crystal; system; functional; remark; ΔG of the reactant complex vs. separated reactants (25 °C) [kJ mol⁻¹]; ΔG‡(TS1) vs. separated reactants (Si–F formation, 25 °C) [kJ mol⁻¹]; Gibbs energy of the addition intermediate at 25 °C measured from the isolated reactants [kJ mol⁻¹]; Gibbs energy at 25 °C of the second transition state, where the Si–C bond is cleaved and hydrogen is transferred, referenced to infinitely separated reactants [kJ mol⁻¹]; relative Gibbs energy of the post-reaction complex (25 °C, separated reactants as zero) [kJ mol⁻¹]
aqueous-phase scission of the Si-C linkage by HF2⁻ in the Si(OH)3-CH3 cluster representing an organosilicate low-κ dielectric; no additional explicit waters, 1 M etchant, associative pathway; LC-ωPBE-D3(BJ)/SMD//B3LYP-D4; "this method missed its lab check; with so few waters the separated reactants lie too high, so the etchant seems too reactive"; -0.3; 62.2; 35.6; 149.2; -99.0